DFT results

Hf2Al (space group I4/mcm, no. 140) / PBEsol / electrical resistivity at 300 K 52 μΩ-cm
Ti (space group Fm-3m, no. 225), biaxial ε∥ = +1.6%, (111) plane / r2SCAN / electrical resistivity at 300 K 44 μΩ-cm [experimental value: unstrained Ti (phase not stated): resistivity = 42 μΩ cm (293 K, pure bulk)]